Calculated properties

With LAK on r²SCAN geometries, we obtain for an In atom (bonded to 4 O at 2.02 to 2.18 Å) in amorphous InGaZnO4 (quenched, defect-free, sample ID 4) (remark: such values missed their lab check, which had only other elements; a learned potential made the glass) a quadrupole coupling C_Q of ¹¹⁵In of -144 MHz.